Simulation summary

compound & symmetry & system & theory & remark & result \\
\hline
zinc-blende cadmium telluride & F$\bar{4}$3m, No. 216 & Cd-site Ni, spin state with total moment 2 μB for defect charge 0 and 1 μB for defect charge -1 & DD-r²SCAN & such barriers missed their lab check, and real ones can be far lower & classical electron capture barrier at charge 0 from the configuration coordinate diagram 0.08 eV; non-radiative electron-capture barrier by Marcus theory, starting from charge state 0 0.07 eV; non-radiative hole-capture barrier by Marcus theory, starting from charge state -1 2.20 eV \\
IGZO & P2/m, No. 10 & H at an interstitial site paired with an O interstitial, ordered cations, spin moment of 1 μB in the 0 charge state and 0 μB in the -1 charge state & HSE06 & one charge is never the lowest (negative U); the carrier moves to other atoms on the way, and a lower barrier may exist; such barriers missed their lab check, and real ones can be far lower & classical h⁺ capture barrier (CCD curve crossing, q$_{initial}$ = -1) 0.13 eV; non-radiative hole-capture barrier by Marcus theory, starting from charge state -1 0.00 eV \\
sapphire (alumina) & - & Al-site Zn paired with H at an interstitial site, spin state with total moment 2 μB for defect charge +2 and 1 μB for defect charge +1 & HISS & it has rearranged away from the named sites; one vibration describes it poorly; such barriers missed their lab check, and real ones can be far lower & classical h⁺ capture barrier (CCD curve crossing, q$_{initial}$ = +1) 0.13 eV \\
monoclinic hafnium oxide & P2$_1$/c, No. 14 & Hf-site Sn paired with Hf-site Ta, M$_{tot}$ = 0 μ_B at q = -1, M$_{tot}$ = 1 μ_B at q = -2, metastable state at q = -1 & DD-r²SCAN & such barriers missed their lab check, and real ones can be far lower & classical electron capture barrier at charge -1 from the configuration coordinate diagram 0.03 eV; non-radiative electron-capture barrier by Marcus theory, starting from charge state -1 0.03 eV \\
zinc-blende gallium phosphide & - & P vacancy defect, spin state with total moment 1 μB for defect charge 0 and 0 μB for defect charge -1 & r2SCAN & one charge is never the lowest (negative U); one vibration describes it poorly; from an extrapolated curve; such barriers missed their lab check, and real ones can be far lower & classical electron capture barrier at charge 0 from the configuration coordinate diagram 0.08 eV; classical h⁺ capture barrier (CCD curve crossing, q$_{initial}$ = -1) 0.29 eV \\
anatase titanium dioxide & - & Ti-site Fe, spin state with total moment 4 μB for defect charge 0 and 5 μB for defect charge -1 & HISS & such barriers missed their lab check, and real ones can be far lower & classical electron capture barrier at charge 0 from the configuration coordinate diagram 0.67 eV; non-radiative electron-capture barrier by Marcus theory, starting from charge state 0 0.79 eV \\
α-quartz germanium dioxide & P3$_1$21, No. 152 & Ge vacancy defect, spin state with total moment 1 μB for defect charge -3 and 0 μB for defect charge -4 & HISS & one charge is never the lowest (negative U); an unsure charge correction; one vibration describes it poorly; from an extrapolated curve; such barriers missed their lab check, and real ones can be far lower & classical h⁺ capture barrier (CCD curve crossing, q$_{initial}$ = -4) 1.83 eV \\
4H-SiC & P63mc & vanadium (V, which isn't a vacancy) on Si's site next to a vacancy of C, on the hexagonal site of C and the hexagonal site of Si, net spin 1 μB at charge 0 and 0 μB at charge -1 & HSE06 & the spin is unsure; a lower electronic state was found; the carrier changes its orbital on the way; such barriers missed their lab check, and real ones can be far lower & classical electron capture barrier at charge 0 from the configuration coordinate diagram 0.22 eV; non-radiative electron-capture barrier by Marcus theory, starting from charge state 0 0.28 eV; non-radiative hole-capture barrier by Marcus theory, starting from charge state -1 0.47 eV \\